crystal & case & method & remark & result \\
\hline
AsH3 adsorbed on aminated monoclinic HfO2(001), with 3.8 bridging NH2 and 3.8 bridging OH per nm² & coverage 0.95 per nm², intact & r2SCAN+rVV10 & not checked against measurements; the surface is metastable, as it has a lower form & adsorption energy (negative if bound) -0.45 eV \\
Sn(NMe2)4 adsorbed on bare bixbyite In2O3(111) & coverage 0.56 per nm², intact & HSE06-D3//r2SCAN+rVV10 & not checked against measurements; a bond of the surface opens & adsorption energy (negative if bound) -3.10 eV \\
Si2H6* on Ru(10-15) at an acac precoverage of 1.8 nm⁻² & 1.69 nm² cell, acac: acetylacetonate & optB88-vdW//rev-vdW-DF2 & the same calculation in rev-vdW-DF2 missed its lab check on clean surfaces; an adsorbed state may be short-lived; only a state on top of the layer, and a chemisorbed one may have been missed; it may split as it lands & adsorption energy (negative if bound) -0.47 eV \\
NiCl2 adsorbed on Si-terminated NiSi2(111) precovered with 7.8 H per nm² & 1.15 nm² cell & r2SCAN+rVV10//rev-vdW-DF2 & the same calculation in rev-vdW-DF2 missed its lab check on clean surfaces; the layer rearranges into a higher form than its reference, and a lower one may exist; it may split as it lands & adsorption energy (negative if bound) -1.86 eV; change in adsorption energy from the clean surface (positive if weaker) 0.91 eV \\
Ru(CO)4 adsorbed on Al-terminated RuAl(100) precovered with 7.4 CO per nm² & 1.07 nm² cell & r2SCAN+rVV10//rev-vdW-DF2 & the same calculation in rev-vdW-DF2 missed its lab check on clean surfaces; an adsorbed state may be short-lived & adsorption energy (negative if bound) -2.73 eV \\
W(NtBu)2(NMe2)2 adsorbed on bare rutile TiO2(110) & coverage 0.65 per nm², intact & RPBE-D3//r2SCAN+rVV10 & not checked against measurements; partly dissociated, with a bond stretched by over 18%; depends on the slab's thickness; at best metastable, as a reacted form is lower in r2SCAN+rVV10 & adsorption energy (negative if bound) -1.80 eV \\
O3 adsorbed on hydroxylated tetragonal SrTiO3(001), SrO-terminated, with 3.3 OH bridging two Sr and 3.3 lattice OH per nm² & coverage 0.83 per nm², intact & RPBE-D3//r2SCAN+rVV10 & not checked against measurements; the gap nearly closes, so it's sensitive to the cell and method; the real surface's reconstruction is left out; the surface is metastable, as it has a lower form; at best metastable, as a reacted form is lower in r2SCAN+rVV10 & adsorption energy (negative if bound) -0.65 eV \\
Ta(NMe2)5 adsorbed on bare Pd(111) & coverage 0.95 per nm², intact & rev-vdW-DF2 & the same calculation in r2SCAN+rVV10 missed its lab check; partly dissociated, with a bond stretched by over 18% & adsorption energy (negative if bound) -1.34 eV \\
NH3 adsorbed on a (211) rhodium surface already carrying 1.7 ethylcyclopentadienyl ligands per square nanometer & 1.78 nm² cell & RPBE//rev-vdW-DF2 & the same calculation in rev-vdW-DF2 missed its lab check on clean surfaces & adsorption energy (negative if bound) -0.43 eV \\
hexafluoroacetylacetone (enol) adsorbed on a free monolayer of h-BN & coverage 0.74 per nm², intact & RPBE-D3//r2SCAN+rVV10 & not checked against measurements & adsorption energy (negative if bound) -0.39 eV \\
ZnEt2 adsorbed on amorphous Si3N4 with 4.3 F and 4.3 NH per nm² & coverage 0.86 per nm², intact & r2SCAN+rVV10 & not checked against measurements; one small patch, and a learned potential made the glass; the surface is metastable, as it has a lower form & adsorption energy (negative if bound) -0.74 eV \\
CH3 adsorbed on Ni-terminated δ-Ni2Si(100) (axes b < a < c) precovered with 7.6 CH3 per nm² & 1.05 nm² cell & r2SCAN+rVV10//rev-vdW-DF2 & the same calculation in rev-vdW-DF2 missed its lab check on clean surfaces; the layer rearranges into a higher form than its reference, and a lower one may exist; the search may have missed a lower arrangement of the layer & adsorption energy (negative if bound) -0.84 eV; change in adsorption energy from the clean surface (positive if weaker) 1.31 eV \\